First-principles data

Compound	Symmetry	System	Theory	Result
PdGeSe4	-	2D form	r²SCAN+rVV10	E_vac − E_CBM 5.26 eV
SrMgAu	#62	(001) surface plane, t_film = 17.8 Å	r2SCAN	vacuum work function 2.48 eV